## In2PdF5 (space group P4/mmm, No. 123)
PBEsol+DMFT results
largest local d moment surviving at long times in the paramagnet: 1.661 μB
largest instantaneous d-electron local moment: 1.741 μB

## FeV3Hf2 (space group R-3m, No. 166)
SCAN results
theoretical band-gap energy: 0.00 eV

## CaLaIrZn (space group Amm2), -1.5% uniaxial strain along [001]
r2SCAN results
average volume per atom: 24.4 A^3/atom

## NbTl2O3F (space group I4mm, No. 107)
LAK results
reciprocal of the direction-averaged inverse hole effective mass: 1.728 mₑ

## Cd6S2SeTe3 (space group Cm, No. 8), -1% (001) biaxial strain
MS2 results
average volume per atom: 30.0 A^3/atom

## NbTa2Hf9O3 (space group P-3m1, No. 164), -1.5% uniaxial strain parallel to [0001]
r2SCAN results
a-axis length: 6.280 Å
lattice parameter c: 7.557 Å
D_calc: 13.57 g/cc
mean nearest-neighbour distance: 2.386 Å
d_min(O–first shell): 2.206 Å
maximum first-shell O–neighbour separation r_max: 2.209 Å

## Li2GeBr4 (space group I4/mmm, No. 139)
r²SCAN+rVV10 results
average volume per atom: 28.7 A^3/atom

## L12 Pt3Ag (space group Pm-3m)
N12-SX results
average electron speed at the Fermi level: 6.931 10⁵ m/s

## VMo3S8 (space group P-6m2, No. 187), +0.75% (0001) biaxial strain
vdW-DF2 results
density of electronic states g(E) within roughly 0.4 eV on either side of the Fermi level: 0.155 states/eV per atom
spin polarisation in the vicinity of the Fermi level: -25.33 %
maximum atom-resolved spin moment: 1.083 μB
energy relative to the unstrained structure: 1.495 meV atom⁻¹
average in-plane stress (σxx + σyy)/2 (tensile > 0): 1.532 GPa

## C7H8N4S (space group P2_1, No. 4)
HSE06+D3 results
a-axis length: 4.417 Å
cell parameter along the b axis: 5.316 Å
lattice parameter c: 17.35 Å
D_calc: 1.473 g/cc
mean nearest-neighbour distance: 1.188 Å
lattice angle β of the conventional cell: 93.64 deg

## Zn2La3N3P2 (space group I4/mmm, No. 139)
vdW-DF2 results
remark: doubtful: it includes the strain energy of another functional's geometry
formation energy from the elements: -0.95 eV per atom

## AgNi (space group Pmma, No. 51), ferromagnetic (100) planes stacked antiferromagnetically
PBEsol+SOC results
density of electronic states g(E) within roughly 0.4 eV on either side of the Fermi level: 1.689 states/eV per atom
maximum atom-resolved spin moment: 0.001 μB
E − E(FM start): 2.05 meV per Ni atom